Calculations on the surface reaction HCOOH* → HCO* + OH* on Rh(111) precovered with 1.3 (Cp)/nm² (surface cell area 1.57 nm²) with rev-vdW-DF2 (remark: this method missed its lab check on clean surfaces' barriers) yield a reaction barrier measured from the adsorbed reactant of 0.28 eV and a reverse reaction barrier with respect to separately adsorbed products of 0.47 eV.
Calculations on loss of one H atom from adsorbed AlH₂(CH₃) to the surface, forming AlH(CH₃)* and H*, on Al-terminated Ni₂Al₃(101̄1) with RPBE//rev-vdW-DF2 yield a reaction barrier measured from the adsorbed reactant of 0.29 eV and an apparent activation energy relative to the gas-phase reactant of -1.63 eV.
Calculations on the reaction Ir(hfac)(CO)2* → Ir(hfac)(CO)* + CO* on Ir(211) precovered with 7.7 NH per nm² (1.82 nm² cell, hfac: hexafluoroacetylacetonate) with optB88-vdW//rev-vdW-DF2 (remark: the same calculation in rev-vdW-DF2 missed its lab check on clean surfaces' barriers; an adsorbed state may be short-lived; it may split as it lands) yield a reaction barrier measured from the adsorbed reactant of 0.04 eV.
Calculations on Mo(C₆H₆)₂* dissociation into Mo(C₆H₆)* and C₆H₆* on Mo(321) with 10.8 preadsorbed NH per nm² (surface cell area 1.67 nm²) with rev-vdW-DF2 (remark: this method missed its lab check on clean surfaces' barriers; an adsorbed state may be short-lived; it may split as it lands; a lower path may have been missed) yield a reaction barrier measured from the adsorbed reactant of 1.11 eV.
Calculations on the reaction Zr(CH3O)(MeCp)2(CH2)* → Zr(CH3O)(MeCp)2* + CH2* on Si-terminated ZrSi2(021) (axes c < a < b) with r²SCAN+rVV10//rev-vdW-DF2 (remark: the same calculation in rev-vdW-DF2 missed its lab check) yield a reaction barrier measured from the adsorbed reactant of 0.71 eV.
Calculations on loss of one O atom from adsorbed HCHO to the surface, forming CH₂* and O*, on Al-terminated NiAl(100) with RPBE//rev-vdW-DF2 yield a reaction barrier measured from the adsorbed reactant of 0.71 eV and an apparent activation energy relative to the gas-phase reactant of -1.33 eV.
Calculations on cyclo[C(CH₃)N(CH₃)SiHN(CH₃)]* + * → cyclo[C(CH₃)N(CH₃)SiN(CH₃)]* + H* on Ni/Si-terminated NiSi(010), Miller indices referred to axes with b < a < c with r²SCAN+rVV10//rev-vdW-DF2 (remark: the same calculation in rev-vdW-DF2 missed its lab check) yield a reaction barrier measured from the adsorbed reactant of 0.91 eV.
Calculations on the reaction CH3C(CH2)(CH3)NH2* → CH3C(CH)(CH3)NH2* + H* on Co(0001) with r²SCAN+rVV10//rev-vdW-DF2 (remark: the same calculation in rev-vdW-DF2 missed its lab check) yield a reaction barrier measured from the adsorbed reactant of 0.55 eV.